{"formula": "BaRhIr2Ga4", "sg": "R-3m", "case": "193Ir Mössbauer spectrum", "xc": "DFT (r2SCAN)", "isomer shift against Ir metal (Ir) [mm/s]": -0.24}
{"formula": "Ca8 Ga1 Ir2", "sg": "C2/m", "case": "193Ir Mössbauer spectrum", "xc": "DFT (r2SCAN)", "isomer shift against Ir metal (Ir) [mm/s]": 2.26}